Simulation summary

- TiTa2Nb2 in R-3m, #166: anisotropic Eliashberg theory in PBEsol, with spin-orbit coupling superconducting critical temperature from the anisotropic Eliashberg equations with spin-orbit interaction 13.6 K
- WZnAl2 in I4/mmm, #139: anisotropic Eliashberg theory in PBEsol, with spin-orbit coupling superconducting critical temperature from the anisotropic Eliashberg equations with spin-orbit interaction 0.0 K